Computed values

With r2SCAN, with independent particles, we obtain for Ga3La2O10Pd11Th4 (space group I4/mmm) a film extinction coefficient at 193 nm of 1.11 and a n (film, λ = 193 nm) of 2.19.
With r2SCAN with the gap of HSE06, with independent particles, we obtain for ordered Ga0.5Al0.5I2 (space group P212121) a film extinction coefficient at 193 nm of 1.17 and a n (film, λ = 193 nm) of 2.14.
Calculations on Cu3GeS4 (space group P-43m) with r2SCAN+rVV10, with independent particles yield a film extinction coefficient at 193 nm of 1.42 and a n (film, λ = 193 nm) of 2.30.
With r2SCAN with the gap of HSE06, with independent particles, we obtain for NaPt2S3 (space group P63mc) a film extinction coefficient at 193 nm of 1.14 and a n (film, λ = 193 nm) of 2.18.
Calculations on Hf2ReRh (space group Fm-3m) with r2SCAN, with independent particles yield a film extinction coefficient at 193 nm of 2.50, a n (film, λ = 193 nm) of 2.05 and a thickness giving an optical density (OD) of 3 at a wavelength of 193 nm of 42 nm.
Calculations on Ni3Sc12N12H2 (space group Immm) with r2SCAN, with independent particles yield a film extinction coefficient at 193 nm of 1.53 and a n (film, λ = 193 nm) of 2.23.
With r2SCAN with the gap of HSE06, with independent particles, we obtain for Cl6Sn2Zn (space group P-1) a film extinction coefficient at 193 nm of 1.35 and a n (film, λ = 193 nm) of 1.89.
Calculations on Co6GaP2 (space group P-62m) with r2SCAN, with independent particles yield a film extinction coefficient at 193 nm of 1.90, a n (film, λ = 193 nm) of 1.89 and a thickness giving an optical density (OD) of 3 at a wavelength of 193 nm of 56 nm.
Calculations on AgB3Re2 (space group P-3m1) with r2SCAN+rVV10, with independent particles yield a film extinction coefficient at 193 nm of 2.24, a n (film, λ = 193 nm) of 2.00 and a thickness giving an optical density (OD) of 3 at a wavelength of 193 nm of 47 nm.
Calculations on CsPt2S3 (space group R-3m) with r2SCAN with the gap of HSE06, with independent particles yield a film extinction coefficient at 193 nm of 1.11 and a n (film, λ = 193 nm) of 2.18.
Calculations on TlCl (space group Cmmm) with r2SCAN with the gap of HSE06, with independent particles yield a film extinction coefficient at 193 nm of 1.55 and a n (film, λ = 193 nm) of 2.20.
With r2SCAN, with independent particles, we obtain for B2TaTi (space group Pmmm) a film extinction coefficient at 193 nm of 2.19, a n (film, λ = 193 nm) of 1.97 and a thickness giving an optical density (OD) of 3 at a wavelength of 193 nm of 48 nm.